First-principles data

| crystal | symmetry | theory | bulk modulus [GPa] |
|---|---|---|---|
| Ni3Sb2Te2 | Cm | r2SCAN+rVV10 | 89 |
| ScMgSn | I4/mmm | r2SCAN | 65 |
| NiTiTeO6 | P-31c | r2SCAN+U | 150 |
| ZrWO4 | P2/c | r2SCAN+U | 218 |